Simulation summary

According to TM, KLiMgSe$_2$ [No. 119] has a hole eff. mass (directional harmonic avg.) of 0.937 m₀.
At the HSE level, PtCu2In [I-4m2] shows an E$_{form}$ of -0.33 eV atom⁻¹.
According to PET-MAD-S 1.6 (machine-learned potential), Rb$_2$AuCuSe$_2$ [No. 12] has a cell volume per atom of 34.3 Å³ per atom.
At the WC level, ordered BaS$_{0.5}$Te$_{0.5}$ [No. 166] shows a theoretical energy gap of 1.52 eV.
At the HSE level, TiSnS$_3$Se [No. 12] (remark: doubtful) shows a theoretical energy gap of 0.38 eV.
At the r²SCANh level, GaAs (gallium arsenide) (+3% uniaxial strain along [001]) shows a theoretical energy gap of 1.25 eV. In the lab, unstrained GaAs (F-43m) shows a band gap of 1.4 eV (300 K).
At the LDA level, Cu$_2$CdSiSe$_2$Te$_2$ [No. 42] shows a cell volume per atom of 23.8 Å³ per atom.
At the GGA-PBEsol level, Li$_2$Ba$_2$ZrS$_5$ [No. 12] (remark: without LO-TO splitting) shows a highest-frequency Γ mode without LO–TO splitting of 458 cm⁻¹.